1. amorphous InGaZnO4 surface with 6.9 OH groups per nm², band of the O-H stretch of OH bonded to two Zn (one mode per cell) at the reacting site before the step O-H* + Si(OEt)4 → O-Si(OEt)3* + EtOH, cell area 1.2 nm²: DFT-PBEsol (remark: not checked against measurements; one small patch, and a learned potential made the glass) infrared band strength per cell for out-of-plane polarisation 14 km/mol
2. wurtzite AlN in P63mc, Hf on Al's site next to a vacancy of N, charge 0, spin 1, about Cs symmetry, nucleus: N with 4 Al at 1.87 to 1.91 Å, 3.57 Å from the atom with the most spin, mean of 2 alike: DFT-HSE06 ¹⁴N A-tensor eigenvalue of smallest magnitude 8.79 MHz, ¹⁴N A-tensor eigenvalue of intermediate magnitude 8.83 MHz, ¹⁴N HFC tensor principal value of greatest magnitude 12.7 MHz, core polarisation term of the ¹⁴N isotropic HFCC -1.06 MHz
3. amorphous-phase In2O3, In atom (bonded to 6 O; 3.70 Å from the defect) at an O vacancy holding one H (charge +1; as H on metal; the missing O was bonded to 4 In; nearest metals In at 2.3 Å, In at 2.4 Å, In at 2.5 Å, In at 2.6 Å and In at 3.5 Å): LAK on r2SCAN geometries (remark: such values missed their lab check, which had only other elements; a learned potential made the glass) ¹¹⁵In nuclear quadrupole coupling constant (C_Q) -197 MHz
4. amorphous Si3N4 with 4.3 NH2 and 4.3 NH per nm², etch step (*N)SiF3 + HF(g) + NH3(g) → *NH + NH3(g) + SiF4(g) (HF breaking the last Si-N back bond, with NH3 as the proton's relay; once the site has reacted with 2 HF), at the Si that starts bonded to F at 1.58, F at 1.58, F at 1.58 and N at 1.67 Å, whose 1.67 Å bond breaks, 1.16 nm² cell: r2SCAN+rVV10 (remark: its edge-sharing tetrahedra may be unusually reactive; one patch of a glass that a learned potential made; one site of one small amorphous model; the surface is metastable, as it has a lower form) product N-H bond length (new bond) 1.01 angstrom
5. S at the [1-10]-tilt Σ3 (112) coherent twin boundary in body-centered cubic W, substitutional at W site, 8.13 solute atoms/nm²: r2SCAN + Landauer transport (remark: this method missed its lab check on pure metals' clean boundaries; the solute changed the boundary's structure; may not be converged) increase in resistance-area product over the clean boundary 1.38 fΩ m², ASR (area-specific resistance) 2.38 fΩ m², electron reflection coefficient R (mean) 66.6 %, Landauer conductance per unit area 0.2801 ×10¹⁵ S/m²
6. Mo-doped MgZnO2 (Pmc2₁), 6.25% Mo_Zn, 1.3×10²¹ cm⁻³, ordered alloy, periodic array of neutral dopants, at the undoped r2SCAN lattice, site symmetry 1, no spin-orbit coupling: TASK on r2SCAN geometries (remark: not checked against measurements; another form is close in energy, and other methods may prefer it; one dopant per cell can't show mixed charge states) number of free carriers per dopant atom in the host bands 0.00
7. sublimation Os2(C5H4Me)2(CO)4(s) → Os2(C5H4Me)2(CO)4(g), hypothetical P21/c molecular crystal with 2 formula units in the primitive cell, packing taken from the Ru analog: PBE0-D4//rev-vdW-DF2 (remark: the same calculation in rev-vdW-DF2 missed its lab check on differences between like compounds) ΔE_sub (static, no vibrations) 137.0 kJ/mol, enthalpy of sublimation at 298 K 132.1 kJ/mol, DFT-D4 dispersion term in the electronic sublimation energy 122.4 kJ/mol
8. t-HfO2:Lu (P42/nmc) with 6.25% Lu on the cation sublattice and 1.56% charge-compensating V_O on the O sublattice, on a (111) polar-phase template at -2% epitaxial strain, in its own energetically favored orientation, one Hf30Lu2O63 quasirandom configuration: DFT (LDA) (remark: not checked against measurements; the tetragonal cell is distorted, and is tetragonal only on average) smallest of the three pseudocubic lattice parameters 5.002 angstrom, intermediate pseudocubic lattice parameter 5.012 angstrom, largest pseudocubic lattice parameter 5.105 angstrom
9. amorphous Ga-Zn-O with Ga:Zn = 1:2, Zn atom (bonded to 4 O; 3.82 Å from the defect) at an O vacancy holding one H (charge +1; as H on metal; the missing O was bonded to 2 Ga and 1 Zn; nearest metals Zn at 1.9 Å, Ga at 2.0 Å, Ga at 2.4 Å, Zn at 3.2 Å and Ga at 3.3 Å): DFT-r2SCAN (remark: such values missed their lab check; a learned potential made the glass) ⁶⁷Zn quadrupole coupling constant (C_Q) 29.0 MHz, EFG tensor asymmetry 0.78
10. tetragonal SrTiO3 in I4/mcm, Os on Ti's site, charge +1, spin 3/2, about C1 symmetry, nucleus: Os with 6 O at 1.93 to 1.96 Å, part of the defect and with the most spin: PBEsol on HSE06 geometries (remark: some of the distortion may be the host's own) net spin within the atom's Voronoi cell 1.604 electrons
11. a free-standing (112) film of 8 cation layers cut from tetragonal (P42/nmc) ZrO2, indexed on a 3.6 × 3.6 × 5.2 Å cell, with 3 × (O added as a peroxide) on each face per 37 Å² cell: LDA on r2SCAN+rVV10 geometries (remark: not checked against measurements; the bare film is only metastable) adsorption energy per O atom as peroxide, relative to the bare film and O2 (negative if favorable) -0.094 eV
12. cubic ordered Ga0.875Al0.125As in F-43m, strontium dopant on an aluminum site, chemically ordered alloy: DD-RSH-CAM (remark: may be too deep; this method missed its lab check on levels) zero-phonon line (ZPL) for electron capture at q = 0 1.22 eV, relaxation energy E_rel (electron capture, initial charge 0) 0.25 eV, mean energy of the phonons coupled to electron capture by a center of charge 0 17 meV, lower limit of the Huang-Rhys parameter for electron capture at q = 0 14.3, classical ΔE_b for nonradiative electron capture at charge 0 0.96 eV, vertical emission energy for radiative electron capture by the 0 state 0.97 eV
13. pristine (111) facet of Ir, ordered monolayer of the thiol C2H6S (R-SH → RS* + ½ H2, R = ethyl), Γ = 5.24 molecules nm⁻², 1/cell: r2SCAN+rVV10 on rev-vdW-DF2 geometries (remark: this kind of calculation missed its lab check; such changes were mostly too negative) change in work function after coating (Δφ) -2.26 eV
14. 2H-molybdenum ditelluride in P6_3/mmc, tantalum interstitial defect: r2SCAN+rVV10 with HSE06 band edges (remark: a lower state may be missing) most positive stable charge state 1 e, lowest thermodynamically stable charge state -1 e
15. tetragonal Al3Hf in I4/mmm, freestanding 1.11 nm thick membrane with (001) surface orientation, made, D022-ordered, 5-monolayer slab, Al termination at both surfaces, T = 300 K, current parallel to [010]: RPBE on rescaled r2SCAN geometries (remark: not checked against measurements) width-normalized ballistic conductance 6.70 G₀/nm, ballistic conductance per unit cross-sectional area 0.463 ×10¹⁵ S/m², ballistic conductance per unit area relative to bulk 0.908, electrical conductivity normalized to the bulk value for the same constant relaxation time 0.700
16. InMe3 adsorbed on Pt(111), with a quarter layer of O in fcc hollows (2×2), coverage 0.94 per nm², reacted: split into InCH3 (on O and Pt), CH3 (on Pt) and CH3 (on O), 2 In-C bonds opened: r2SCAN+rVV10 (remark: not checked against measurements; other products may be lower) reactive chemisorption energy, gas-phase reference (negative = exothermic) -4.26 eV